gaseous AuMe(PH3), name: methyl(phosphine)gold; ωB97X-D3(BJ); Au-C distance: 2.065 Å; Au-P distance: 2.282 Å; C-Au-P angle: 180 degrees
gaseous AuMe(N2), name: (dinitrogen)(methyl)gold; ωB97X-D3(BJ); Au-C distance: 2.023 Å; Au-N distance (center to ligand): 2.093 Å; C-Au-N angle: 180 degrees
gaseous AuMe⁺, doublet, cation of: methylgold; ωB97X-D3(BJ); Au-C distance: 2.069 Å
gaseous Au(CO)⁺, singlet, cation of: carbonylgold; ωB97X-D3(BJ); Au-C distance: 1.971 Å
gaseous AuMe(N2)⁺, doublet, cation of: (dinitrogen)(methyl)gold; ωB97X-D3(BJ); Au-C distance: 2.060 Å; Au-N distance (center to ligand): 2.200 Å; C-Au-N angle: 180 degrees
gaseous AuMe(NH3)⁺, doublet, cation of: ammine(methyl)gold; ωB97X-D3(BJ); Au-C distance: 2.069 Å; Au-N distance: 2.172 Å; C-Au-N angle: 180 degrees